Crystal; Symmetry; System; Functional; Remark; Result
a-SiO2 with 4.1 surface OH sites per nm²; -; "band of the Si-O stretch of O bonded to Hf and Si (mixed with the symmetric Hf-O stretch of O bonded to Hf and Si; the higher in wavenumber of 2 such; one mode per cell) at the reacting site after the step O-H* + O-HfI3* → (O)2HfI2* + HI (earlier: HfI4 binds at O-H and loses I as HI), 1.5 nm² supercell"; rev-vdW-DF2; "not checked against measurements; one small patch, and a learned potential made the glass; the product may have lower forms"; infrared band strength per cell for out-of-plane polarisation 230 km/mol
V_Si close to the interface between nitrided SiO2 and the polar faces of 4H-SiC; -; 6.4 Å into the 4H-SiC from interface 2, the C face, (000-1), of 4H-SiC against nitrided SiO2, at a site bonded to 4 C; TASK; "one site in one model; a metastable level in HSE06; the defect moves or rebonds away from this site; the same calculation in HSE06 missed its lab check"; +1/-1 trap level above the valence band edge of 4H-SiC 1.40 eV
near-interface V_In in a pseudomorphic In0.5Ga0.5As/InP(001) heterostructure; -; 0.8 Å into the InP from interface 1, at a site bonded to 2 As + 2 P, Fermi level at the VBM of In0.5Ga0.5As, against tetragonal In; HISS; "one site in one model; a broken-symmetry spin state; a hybrid's energy for a metal is a doubtful reference; not checked against measurements"; formation energy of the -1 charge state 4.90 eV
monolayer ZrSSe on monolayer HfSe2, S-Zr-Se from the bottom, in the stacking halfway between AbC AbC and AbC BcA; -; stacking sequence read from the bottom up, capital letters denote anions, lattice-matched by strain; r2SCAN+rVV10; not checked against measurements; "relative energy with respect to AbC AbC stacking 24.92 meV per unit cell; spacing of the atomic planes bounding the van der Waals gap 3.214 Å; potential step (top vacuum minus bottom vacuum) -98.3 mV"
CH2CHCH2-precovered Mo(321) (2.7 CH2CHCH2 per nm²) with adsorbed NH2; -; 1.11 nm² surface supercell; rev-vdW-DF2; -; "shortest interfacial N–Mo bond, adsorbate N to surface Mo 2.16 Å; r_max(N–H), adsorbate-internal bonds 1.03 Å"
amorphous In-Zn-O with In:Zn = 1:2; -; O atom (neighbours Zn at 1.96 Å (which has 4 O), Zn at 2.09 Å (4 O), In at 2.19 Å (6 O), In at 2.21 Å (6 O)), defect-free, melt-quenched sample 3, broadened by 1 eV, energy scale aligned to the experimental peak of ZnO; LAK with a full core hole on r2SCAN geometries; "not checked against measurements; a learned potential made the glass"; "O K-edge absorption cross section at the 1st of 2 peaks 1.19 Mb; O K-edge XAS peak cross-section (peak 2 of 2) 0.62 Mb"
diamond-cubic germanium; -; S–Si complex (S(Ge)–Si(Ge)), at the measured lattice, charge +1, spin 1/2, about Cs symmetry, nucleus: Ge with 3 Ge at 2.42 Å, with the most spin; DD-PBE0 on HSE06 geometries; -; net spin within the atom's Voronoi cell 0.416 electrons
CH3 coadsorbed with EtCp on Ru(10-15) (EtCp preadsorbed at 1.8 nm⁻²); -; 1.69 nm² surface supercell; optB88-vdW//rev-vdW-DF2; "the same calculation in rev-vdW-DF2 missed its lab check on clean surfaces; the clean surface's cell may differ in width"; ΔE_ads relative to the clean surface (positive = weaker adsorption) 0.15 eV
amorphous In-Zn-O with In:Zn = 1:5; -; "O atom (bonded to 1 In and 2 Zn; 3.71 Å from the defect) at an O vacancy holding one H (charge +1; as H on metal; the missing O was bonded to 4 Zn; nearest metals Zn at 1.9 Å, Zn at 1.9 Å, Zn at 2.1 Å, Zn at 2.6 Å and Zn at 3.2 Å)"; HSE06 on r2SCAN geometries; "such values missed their lab check; a learned potential made the glass"; ¹⁷O NMR quadrupolar coupling parameter C_Q -3.94 MHz
hexagonal TaN (tantalum nitride); P-6m2, No. 187; Na impurity, Δμi ≤ 0 and vacancy E_f ≥ 0 as the only bounds on the rich limits, no limits from other compounds; r²SCAN; "not checked against measurements; a structure wasn't relaxed in its final electronic state"; "equilibrium interstitial diffusion activation energy Q in the Ta-rich limit, measured from its lowest-energy site 10.28 eV; equilibrium interstitial diffusion activation energy Q in the N-rich limit, measured from its lowest-energy site 12.93 eV"
cubic yttria; Ia-3, No. 206; F–Zr complex (F(O)–Zr(Y)), charge +1, spin 1/2, on the Y site with 6 O at a mean 2.28 Å, about C1 symmetry, nucleus: O with 1 Zr at 2.25 Å and 3 Y at 2.29 to 2.34 Å, 2.25 Å from the atom with the most spin; HSE06; -; "¹⁷O Fermi contact term -8.74 MHz; ¹⁷O anisotropic hfi parameter (A∥ − a)/2 -1.84 MHz; net spin within the atom's Voronoi cell 0.016 electrons; s contribution to the site's PAW-sphere spin magnetisation 0.001 electrons; PAW-sphere p spin population of the atom 0.006 electrons"
gas-phase dissociative ionization e⁻ + BMe2(tBu) → BMe2 + tBu⁺ + 2 e⁻; -; -; PBE0-D3(BJ)//ωB97X-D3(BJ); not checked against measurements; thermochemical threshold Eth(0 K) 10.48 eV
beta-Ga2O3; C2/m; Zn on Ga's site next to interstitial H, on the Ga site with 4 O neighbours at a mean 1.84 Å, net spin 1 μB at charge +1 and 0 μB at charge 0; HISS; such values missed their lab check; vertical emission energy for radiative electron capture at charge state +1 2.67 eV
aqueous Ge(OH)F2-SiH3 + HF reaction (Ge–Si cleavage, SiGe cluster model); -; 1 M etchant, 3 more waters treated explicitly, associative channel; PBE0-D3(BJ)/SMD//B3LYP-D4; this method missed its lab check; "Gibbs free energy of association of the separated reactants into the reactant complex at 25 °C 21.4 kJ mol⁻¹; ΔG(separated reactants → intermediate adduct) at 25 °C 19.8 kJ mol⁻¹; Gibbs free energy ΔG at 25 °C of the second transition state, in which the Ge–Si bond breaks and H is transferred, referenced to infinitely separated reactants 188.4 kJ mol⁻¹; relative free energy of the product complex (PC) at 25 °C, with the sum of the isolated reactants set to zero 16.9 kJ mol⁻¹"
Pd(111) with its terrace covered by 1.0 Br per nm²; -; etch step *PdBr + *Br → PdBr2(g) (the Pd is an adatom, and takes Br from the terrace), surface unit cell of 1.05 nm²; rev-vdW-DF2//r2SCAN+rVV10; "not checked against measurements; another form of the site takes a further ligand with no barrier; its electronic state is in doubt"; "reaction energy excluding product desorption -0.06 eV; reaction energy, final state the adsorbed product in its most stable form found -0.23 eV"
one Si atom on free-standing graphene with a four-atom hole (one C and its three neighbours); -; where it lands; rev-vdW-DF2 on r2SCAN+rVV10 geometries; "bonds of the sheet break open; the spin state depends on the k-mesh"; net spin moment 0.00 μ_B
(Zn, Zr) co-doped layered hexagonal AlN with 8.33% Zn and 8.33% Zr on the cation sites, layers held flat; -; epitaxially strained to the (0001) plane of the wurtzite phase at +2% biaxial strain, single Al40Zn4Zr4N48 SQS; PBEsol; not checked against measurements; relative energy with respect to the wurtzite film 197.1 meV per formula unit
Ir(111) (clean); -; "band of the umbrella of CH3 bonded to N (mixed with the antisymmetric deformation of CH3 bonded to N; 7 modes per cell) at the reacting site after the step Ti(NMe2)4 → Ti(NMe2)3* + NMe2*, 1.0 nm² supercell"; r2SCAN+rVV10; "not checked against measurements; the product may have lower forms"; infrared band strength per cell for out-of-plane polarisation 1.5 km/mol
amorphous Ga-Zn-O with Ga:Zn = 1:2; -; "Ga atom (bonded to 4 O; 3.21 Å from the defect) at an O vacancy (charge +2; the missing O was bonded to 1 Ga and 2 Zn; nearest metals Zn at 2.0 Å, Ga at 2.0 Å, Zn at 2.2 Å, Ga at 3.2 Å and Zn at 3.2 Å)"; r²SCAN; "such values missed their lab check; a learned potential made the glass; includes a lasting rearrangement of the glass"; "quadrupole interaction constant C_Q of the ⁷¹Ga nucleus 16.2 MHz; asymmetry ηQ of the quadrupole coupling tensor 0.34"
Cu(111) (clean surface); -; "C atom (bonded to 3 H and C; one of 6 alike) of intact adsorbed Mo(NtBu)2(NMe2)2, surface concentration Γ = 0.67 nm⁻²"; PBEsol ΔSCF on r2SCAN+rVV10 geometries; "not checked against measurements; the hole is probably overscreened in this small cell; a charge-transfer final state, so the main line may lie higher"; core-level C 1s binding-energy shift (relative to C bonded to 3 H and C in gaseous Mo(NtBu)2(NMe2)2, after adding the adsorbate-free surface's work function) 0.20 eV
amorphous Ga-Zn oxide (Ga:Zn = 2:1); -; "Ga atom (bonded to 4 O; 3.99 Å from the defect) at interstitial H (charge -1; as H on metal; nearest metals Ga at 1.6 Å, Ga at 2.5 Å, Ga at 2.9 Å, Ga at 3.0 Å and Ga at 3.2 Å)"; HSE06 on r2SCAN geometries; "such values missed their lab check; a learned potential made the glass; usually not the lowest form at this charge"; quadrupole interaction constant C_Q of the ⁷¹Ga nucleus 14.2 MHz
O vacancy near an interface of the ZrO2/SiO2/Si(001) stack; -; 2.8 Å into the amorphous ZrO2 from interface 3, the second SiO2/ZrO2 interface, bonded to 4 zirconium atoms; HSE06; "one site in one model; a metastable level; this method missed its lab check"; "vertical CTL (+1 → 0) referenced to the Si VBM 1.27 eV; ionic relaxation energy in charge state 0 after a vertical transition from charge state +1 0.90 eV; total mass-weighted displacement, +1/0 3.2 amu^½ Å"
addition OsO4(g) + SiH2Cl2(g) → OsO3(SiH2ClO)Cl(g); -; -; ωB97M-V//ωB97X-D3(BJ); not checked against measurements; 298 K activation enthalpy for the singlet channel measured from the separated-reactant asymptote 107.6 kJ mol⁻¹
near-interface N dangling bond back-bonded to two Si and one Ga for Si3N4 on polar Al0.25Ga0.75N faces; -; 1.4 Å into the amorphous Si3N4 from interface 1, the metal face, (0001), of Al0.25Ga0.75N against Si3N4, total charge 0, reaction: N-H → bare N + H on a nearby anion; r2SCAN + harmonic transition-state theory; "one path at one site in one model; a route with other bond changes is lower; only H's modes are counted; no tunnelling; not checked against measurements"; "deuterium kinetic isotope effect (kH/kD) on the forward rate constant at 125 °C 4.0; deuterium kinetic isotope effect (kH/kD) on the forward rate constant at 400 °C 2.4; kinetic isotope effect on the reverse rate constant, kH/kD, at 125 °C 3.5; kinetic isotope effect on the reverse rate constant, kH/kD, at 400 °C 2.2"